Calculated properties

* Cu2Te2S (C2/m): HISS+SOC calculated band gap 0.00 eV
* Ta-Al compound TaAl3 (No. 221): PBEsol calculated band gap 0.00 eV [measured: TaAl3 (I4/mmm): band gap = 0 eV (metallic, no gap)]
* PbHg2ZnS4 (R3m): HSE06 calculated band gap 1.34 eV
* TiMo3C2P2 (P3m1): HSE06 calculated band gap 0.00 eV
* InMnGaF6 (P312), -1.5% biaxial strain in the (0001) plane: r2SCAN (remark: doubtful: two programs disagree under PBEsol) calculated band gap 3.03 eV
* downeyite (SeO2): DD-r²SCANH calculated band gap 6.19 eV
* TiSiC2 (No. 31): BLYP calculated band gap 1.14 eV
* NiZrF6 (nickel zirconium fluoride) (No. 166), same cell size and shape as PdZrF6: EV93 calculated band gap 2.05 eV